First-principles data

| Crystal | Symmetry | Theory | Formation energy [eV/atom] |
|---|---|---|---|
| Sr2BiIn3O8 | R3m | r2SCAN meta-GGA | -2.05 |